bulk MgCl2 crystal (R-3m), etch reaction MgCl2(s) + 2 HCOOH(g) → Mg(HCOO)2(g) + 2 HCl(g) by RPBE//r2SCAN+rVV10 (remark: only r2SCAN+rVV10 has a lab check's verdict) -> net reaction energy per atom removed 1.25 eV
HfF4(100) surface, reaction Hf* + 4 F* + 4 HNMe2(g) → Hf vacancy + Hf(NMe2)4(g) + 4 HF(g) at a top Hf atom (originally bonded to 6 F), surface area of 1.52 nm² per cell by rev-vdW-DF2//r2SCAN+rVV10 (remark: r2SCAN+rVV10 missed its lab check on which materials etch) -> net reaction energy per atom removed 7.25 eV
fluorinated m-ZrO2(-111) with 18.0 F/nm², reaction Zr* + 4 F* + 2 H2(g) → Zr vacancy + ZrH2F2(g) + 2 HF(g) at a top Zr atom (originally bonded to already come out onto the surface, 6.4 Å from its site, and has 6 F), with surface reconstruction, 1.33 nm² surface cell by HSE06-D3(BJ)//r2SCAN+rVV10 (remark: r2SCAN+rVV10 missed its lab check on which materials etch; the surface has many rebuilt forms, and lower ones may exist; the surface is metastable, as it has a lower form) -> net reaction energy per atom removed 6.71 eV
HfF4 (amorphous), reaction Hf* + 4 F* + 2 CH4(g) → Hf vacancy + HfF2(CH3)2(g) + 2 HF(g) at a top Hf atom (originally bonded to 6 F), surface area of 1.39 nm² per cell by rev-vdW-DF2//r2SCAN+rVV10 (remark: r2SCAN+rVV10 missed its lab check on which materials etch; one site of one small amorphous model) -> net reaction energy per atom removed 6.80 eV
bulk MgO (Fm-3m), etch reaction MgO(s) + 2 Htfac(g) → Mg(tfac)2(g) + H2O(g) (tfac = trifluoroacetylacetonate) by r2SCAN+rVV10 -> net reaction energy per atom removed 0.24 eV
(111)-oriented bixbyite In2O3 with a clean surface, reaction In* + 3 HCl(g) + 2 CO(g) → In vacancy holding 3 H + InCl3(CO)2(g) at a top In atom (originally bonded to 5 O), surface area of 1.78 nm² per cell by rev-vdW-DF2//r2SCAN+rVV10 (remark: not checked against measurements) -> net reaction energy per atom removed -1.82 eV
F-covered bixbyite Y2O3(111) with 3.1 F atoms per nm², reaction Y* + 3 F* + Hhfac(g) → Y vacancy + YF2(hfac)(g) + HF(g) at a top Y atom (originally bonded to 3 O and 3 F), surface area of 1.94 nm² per cell by RPBE//r2SCAN+rVV10 (remark: r2SCAN+rVV10 missed its lab check on which materials etch) -> net reaction energy per atom removed 5.50 eV
bulk ScF3 crystal (Pm-3m), etch reaction ScF3(s) + C2H6(g) → ScF2(C2H5)(g) + HF(g) by RPBE//r2SCAN+rVV10 (remark: only r2SCAN+rVV10 has a lab check's verdict) -> net reaction energy per atom removed 5.06 eV
YF3(010) surface, reaction Y* + 3 F* + 2 Al(CH3)3(g) → Y vacancy + YF(CH3)2(g) + 2 AlF(CH3)2(g) at a top Y atom (originally bonded to 8 F), surface area of 1.66 nm² per cell by ωB97M-V//r2SCAN+rVV10 (remark: r2SCAN+rVV10 missed its lab check on which materials etch) -> net reaction energy per atom removed 7.85 eV
LaF3(0001), reaction La* + 3 F* + 3 Al(CH3)3(g) → La vacancy + La(CH3)3(g) + 3 AlF(CH3)2(g) at a top La atom (originally bonded to 9 F), 1.33 nm² cell by rev-vdW-DF2//r2SCAN+rVV10 (remark: r2SCAN+rVV10 missed its lab check on which materials etch) -> net reaction energy per atom removed 7.46 eV
NiCl2(10-14) with one added NiCl2 unit, reaction Ni* + 2 Cl* + pyridine(g) → NiCl2(py)(g) (py = pyridine) at the added Ni atom (originally bonded to 4 Cl), 1.44 nm² cell by ωB97M-V//r2SCAN+rVV10 (remark: not checked against measurements) -> net reaction energy per atom removed 0.03 eV
unpassivated Cr2O3(01-12) surface, reaction Cr* + 3 Hacac(g) → Cr vacancy holding 3 H + Cr(acac)3(g) at a top Cr atom (originally bonded to 5 O), surface area of 1.32 nm² per cell by r2SCAN+rVV10 (remark: this method missed its lab check on which materials etch) -> net reaction energy per atom removed -2.28 eV
fluorinated β-Ga2O3(010), with 11.6 F per nm², reaction Ga* + 3 F* + Sn(acac)2(g) → Ga vacancy + GaF2(acac)(g) + SnF(acac)(g) at a top Ga atom (originally bonded to 3 F and 2 O), 1.37 nm² cell by ωB97M-V//r2SCAN+rVV10 (remark: r2SCAN+rVV10 missed its lab check on which materials etch; the surface is metastable, as it has a lower form) -> net reaction energy per atom removed 3.65 eV
bulk Rh (Fm-3m), etch reaction Rh(s) + 2 HCl(g) + PMe3(g) → RhCl2(PMe3)(g) + H2(g) by rev-vdW-DF2//r2SCAN+rVV10 (remark: only r2SCAN+rVV10 has a lab check's verdict) -> net reaction energy per atom removed 0.24 eV
bulk TiO2 crystal (I41/amd), etch reaction TiO2(s) + 4 HCOOH(g) → Ti(HCOO)4(g) + 2 H2O(g) by r2SCAN+rVV10 -> net reaction energy per atom removed 0.75 eV
ZnF2(110), reaction Zn* + 2 F* + NH3(g) → Zn vacancy + ZnF2(NH3)(g) at a top Zn atom (originally bonded to 5 F), 1.65 nm² cell by rev-vdW-DF2//r2SCAN+rVV10 (remark: not checked against measurements) -> net reaction energy per atom removed 2.25 eV
(0001) surface of fluorinated α-Al2O3, 15.3 F atoms/nm², reaction Al* + 3 F* + 2 Hacnac(g) → Al vacancy + AlF(acnac)2(g) + 2 HF(g) (acnac = 4-iminopent-2-en-2-olate) at a top Al atom (originally bonded to 3 O and 3 F), surface area of 1.37 nm² per cell by RPBE//r2SCAN+rVV10 (remark: r2SCAN+rVV10 missed its lab check on which materials etch) -> net reaction energy per atom removed 2.14 eV
bulk CoCl2 crystal (R-3m), etch reaction CoCl2(s) + 2 HBr(g) → CoBr2(g) + 2 HCl(g) by RPBE//r2SCAN+rVV10 (remark: only r2SCAN+rVV10 has a lab check's verdict) -> net reaction energy per atom removed 0.48 eV
amorphous AlOF, reaction Al* + 3 F* + Si(CH3)3(OCH3)(g) → Al vacancy + AlF2(OCH3)(g) + SiF(CH3)3(g) at a top Al atom (originally bonded to 4 F and 2 O), in a rebuilt form of the surface, 1.39 nm² cell by HSE06-D3(BJ)//r2SCAN+rVV10 (remark: r2SCAN+rVV10 missed its lab check on which materials etch; one site of one small amorphous model) -> net reaction energy per atom removed 5.22 eV
α-AlF3(11-20), reaction Al* + 3 F* + 2 H2(g) → Al vacancy + AlH2F(g) + 2 HF(g) at a top Al atom (originally bonded to 5 F), surface area of 1.39 nm² per cell by ωB97M-V//r2SCAN+rVV10 (remark: r2SCAN+rVV10 missed its lab check on which materials etch) -> net reaction energy per atom removed 7.32 eV
fluorinated wurtzite ZnO(10-10) with 11.9 F/nm², reaction Zn* + 2 F* + 2 THF(g) → Zn vacancy + ZnF2(THF)2(g) at a top Zn atom (originally bonded to 4 F and 1 O), surface area of 1.34 nm² per cell by HSE06-D3(BJ)//r2SCAN+rVV10 (remark: not checked against measurements; the surface is metastable, as it has a lower form) -> net reaction energy per atom removed 1.09 eV
SnF4(001) surface, reaction Sn* + 4 F* + 3 Hacac(g) → Sn vacancy + SnF(acac)3(g) + 3 HF(g) at a top Sn atom (originally bonded to 6 F), surface area of 1.65 nm² per cell by ωB97M-V//r2SCAN+rVV10 (remark: r2SCAN+rVV10 missed its lab check on which materials etch) -> net reaction energy per atom removed 3.85 eV
amorphous HfOF2, reaction Hf* + 4 F* + HBr(g) → Hf vacancy + HfF3Br(g) + HF(g) at a top Hf atom (originally bonded to 6 F), 1.39 nm² cell by HSE06-D3(BJ)//r2SCAN+rVV10 (remark: r2SCAN+rVV10 missed its lab check on which materials etch; one site of one small amorphous model) -> net reaction energy per atom removed 2.65 eV
fluorinated m-ZrO2(-111) with 18.0 F/nm², reaction Zr* + 4 F* + Ga(NMe2)3(g) → Zr vacancy + ZrF3(NMe2)(g) + GaF(NMe2)2(g) at a top Zr atom (originally bonded to already come out onto the surface, 6.4 Å from its site, and has 6 F), with surface reconstruction, 1.33 nm² surface cell by r2SCAN+rVV10 (remark: this method missed its lab check on which materials etch; the surface has many rebuilt forms, and lower ones may exist; the surface is metastable, as it has a lower form) -> net reaction energy per atom removed 2.92 eV